Calculated properties

- Sr2RhTaO6 [I4/m]: GW (G0W0@r²SCAN) theoretical band gap 2.99 eV
- LuNbN2 [P63/mmc]: DFT (r2SCAN) electron mass (in the ab plane) 0.48 m_e, electron mass (along c) 0.26 m_e